Calculated properties

[r2SCAN+rVV10] cubic CoSi (110) on orthorhombic La3TaO7 (001): smallest cross-interface atomic separation = 1.65 Å
[r2SCAN+rVV10] P4/mmm FePt(001) on I41/a BaWO4(001): smallest cross-interface atomic separation = 1.93 Å, interface dipole = 1.35 eV
[r2SCAN+rVV10] orthorhombic CuTe (001) on tetragonal Bi2O2Se (101): smallest cross-interface atomic separation = 3.32 Å, interface dipole = 0.122 eV
[r2SCAN+rVV10] cubic LaN (100) on cubic GaP (100), lattice match 2: smallest cross-interface atomic separation = 1.72 Å, interface dipole = -3.88 eV
[r2SCAN+rVV10] hexagonal Zr5Al3C (0001) on rhombohedral Bi2Te2Se (0001): smallest cross-interface atomic separation = 2.78 Å, interface dipole = -1.56 eV
[r2SCAN+rVV10] P63/mmc Zn(0001) on P-62m Pd2Si(10-10): smallest cross-interface atomic separation = 2.47 Å, ΔΦ (Zn relative to Pd2Si) = -0.395 eV
[r2SCAN+rVV10] P63/mmc MnBi(10-10) on Fm-3m Cs2PbCl6(110): smallest cross-interface atomic separation = 2.38 Å, interface dipole = -1.66 eV
[r2SCAN+rVV10] Pm-3m TmIn3(100) on Pbca ZnAs(100): smallest cross-interface atomic separation = 2.72 Å, interface dipole = -1.22 eV
[r2SCAN+rVV10] orthorhombic Nb3B4 (001) on half-Heusler TaRuSb (110): smallest cross-interface atomic separation = 2.54 Å, interface dipole = -0.0318 eV
[r2SCAN+rVV10] C2/m CuAl(10-1) on Pm-3m KMgF3(100), fit 2: smallest cross-interface atomic separation = 1.86 Å, interface dipole = 3.42 eV
[r2SCAN+rVV10] Pm-3m HoTl(110) on P21 HfZrO4(10-2) [ferroelectric hafnia (210)]: smallest cross-interface atomic separation = 2.18 Å, interface dipole = 0.605 eV
[r2SCAN+rVV10] P4mm BaTiO3(110) on P41212 SiO2(100): smallest cross-interface atomic separation = 1.61 Å
[r2SCAN+rVV10] C49 ZrSi2 (010) on monoclinic HfZrO4 (001) [ferroelectric hafnia (100)]: smallest cross-interface atomic separation = 2.26 Å, interface dipole = -0.450 eV
[r2SCAN+rVV10] tetragonal Ni3P (110) on rhombohedral MgPSe3 (0001): smallest cross-interface atomic separation = 2.29 Å, interface dipole = 0.253 eV
[r2SCAN+rVV10] Cu3Au-type VIr3 (110) on loellingite FeAs2 (010), lattice match 2: smallest cross-interface atomic separation = 2.39 Å, interface dipole = -0.162 eV
[r2SCAN+rVV10] face-centered cubic Au (111) on α-Bi2Ti4O11 (201): smallest cross-interface atomic separation = 2.26 Å, interface dipole = 0.226 eV